Calculated properties

Calculations on L21 MnCu2Sb with GGA-PBEsol yield a density of states within about 0.2 eV of the Fermi energy of 0.463 states/eV per atom, an average Fermi velocity of 4.487 10⁵ m/s, a spin polarization near EF of -38.39 % and a largest local magnetic moment (spin contribution) of 3.657 Bohr magnetons. Calculations on W2RuAg (space group No. 65) with r²SCAN yield a density of states within about 0.2 eV of the Fermi energy of 0.597 states/eV per atom, an orientationally averaged unscreened plasma frequency of 5.823 eV and a bulk resistivity × MFP, directional mean of 9.408 10⁻¹⁶ Ω m². With optB88-vdW, we obtain for Al3ZnIn2 (space group P4/mmm) (remark: doubtful) a density of states within about 0.2 eV of the Fermi energy of 0.400 states/eV per atom. With optB86b-vdW, we obtain for NbMoSeTe3 (space group No. 156) (+1.5% biaxial strain in the (0001) plane) a density of states within about 0.2 eV of the Fermi energy of 0.616 states/eV per atom. Calculations on WRuAl2 (space group No. 139) (on the lattice of WRuNi2) with SOGGA yield a density of states within about 0.2 eV of the Fermi energy of 0.574 states/eV per atom and an average Fermi velocity of 6.335 10⁵ m/s. With r²SCAN, we obtain for NbMo2Cu (space group No. 123) a density of states within about 0.2 eV of the Fermi energy of 0.689 states/eV per atom, an average Fermi velocity of 5.433 10⁵ m/s, an orientationally averaged unscreened plasma frequency of 6.496 eV, an in-plane Drude plasma frequency of 6.706 eV, an intraband plasma frequency ωp (E ∥ c) of 6.056 eV and a bulk resistivity × MFP, directional mean of 7.495 10⁻¹⁶ Ω m². Calculations on Co2Zn2Ge (space group No. 164) (-1.6% uniaxial strain along [11-20]) with r²SCAN yield a density of states within about 0.2 eV of the Fermi energy of 0.574 states/eV per atom, a strain-induced change in total energy of 1.837 meV/atom and an applied uniaxial stress (σ > 0 for tension) of -2.688 GPa. With TM, we obtain for TiNi2In (space group No. 225) a density of states within about 0.2 eV of the Fermi energy of 0.855 states/eV per atom and an average Fermi velocity of 2.952 10⁵ m/s. With rVV10, we obtain for Bi3AlTe6 (space group No. 160) a density of states within about 0.2 eV of the Fermi energy of 0.042 states/eV per atom. With GGA-PBEsol, we obtain for corundum V2O3 (space group No. 167) (-3% biaxial strain in the (10-10) plane, other dimensions held) a density of states within about 0.2 eV of the Fermi energy of 0.390 states/eV per atom, a spin polarization near EF of 24.65 %, a largest local magnetic moment (spin contribution) of 0.797 Bohr magnetons, a strain-induced change in total energy of 34.05 meV/atom and an average in-plane normal stress (+ tensile, − compressive) of -20.36 GPa. Measurements on unstrained V2O3 (R-3c) find an ordered moment of 1.2 μB (for V). With SCAN, we obtain for TaAg2Al3 (space group No. 99) a density of states within about 0.2 eV of the Fermi energy of 0.406 states/eV per atom. Calculations on BaIrRhO6 (space group No. 149) (-0.5% uniaxial strain along [0001]) with GGA-PBEsol yield a density of states within about 0.2 eV of the Fermi energy of 0.657 states/eV per atom, a strain-induced change in total energy of 0.088 meV/atom and an applied uniaxial stress (σ > 0 for tension) of -0.375 GPa. Calculations on Zr5Sn (space group No. 65) with r²SCAN (remark: doubtful: the average over energy may be far from the value at the Fermi level itself, and can even change the other way) yield a density of states within about 0.2 eV of the Fermi energy of 0.996 states/eV per atom. With vdW-DF-C09, we obtain for Ir2Cd3 (space group No. 164) (on the lattice of Ir2In3) a density of states within about 0.2 eV of the Fermi energy of 0.672 states/eV per atom. With r²SCAN, we obtain for YScAu2Ge2 (space group No. 156) (+1.6% biaxial strain in the (0001) plane) (remark: doubtful: the average over energy may be far from the value at the Fermi level itself, and can even change the other way) a density of states within about 0.2 eV of the Fermi energy of 0.253 states/eV per atom. Calculations on BaZnSn (space group No. 194) with GGA-PBEsol yield a density of states within about 0.2 eV of the Fermi energy of 0.284 states/eV per atom, an orientationally averaged unscreened plasma frequency of 1.878 eV, an in-plane Drude plasma frequency of 2.171 eV, an intraband plasma frequency ωp (E ∥ c) of 1.078 eV, a bulk resistivity × MFP, directional mean of 67.12 10⁻¹⁶ Ω m² and a product of resistivity and electron mean free path in the ab plane of 53.52 10⁻¹⁶ Ω m². Calculations on Ni2InSb (space group No. 187) with GGA-PBEsol yield a density of states within about 0.2 eV of the Fermi energy of 0.542 states/eV per atom, an average Fermi velocity of 6.302 10⁵ m/s, a polycrystalline shear modulus in the Voigt-Reuss-Hill approximation of 48.55 GPa, a polycrystalline Young's modulus (Hill) of 129.0 GPa, a C11 of 169.7 GPa and a C12 of 113.0 GPa. Calculations on Li3Ga (space group No. 225) with r²SCAN+rVV10 yield a density of states within about 0.2 eV of the Fermi energy of 0.376 states/eV per atom and an average Fermi velocity of 8.559 10⁵ m/s. With PBEsol+D3(BJ), we obtain for Ba2AgAuSb2 (space group No. 187) a density of states within about 0.2 eV of the Fermi energy of 0.087 states/eV per atom. Calculations on LiRuP2O6 (space group No. 146) with GGA-PBEsol yield a density of states within about 0.2 eV of the Fermi energy of 0.550 states/eV per atom, a spin polarization near EF of -99.52 %, a C11 of 35.53 GPa, a C12 of 7.70 GPa, a C13 of 0.10 GPa and a C33 of 0.60 GPa. Calculations on VMoN (space group No. 129) with AM05 yield a density of states within about 0.2 eV of the Fermi energy of 0.588 states/eV per atom. Calculations on YAuZn2Ge (space group No. 107) with vdW-DF-C09 yield a density of states within about 0.2 eV of the Fermi energy of 0.290 states/eV per atom. Calculations on Zn3Ir (space group No. 139) (on the lattice of Zn3Al) with GGA-PBEsol yield a density of states within about 0.2 eV of the Fermi energy of 0.394 states/eV per atom, an average Fermi velocity of 6.611 10⁵ m/s, an orientationally averaged unscreened plasma frequency of 5.794 eV, an in-plane Drude plasma frequency of 5.476 eV, an intraband plasma frequency ωp (E ∥ c) of 6.384 eV and a bulk resistivity × MFP, directional mean of 10.35 10⁻¹⁶ Ω m². With rVV10, we obtain for Ta2WTi3 (space group No. 38) a density of states within about 0.2 eV of the Fermi energy of 1.385 states/eV per atom.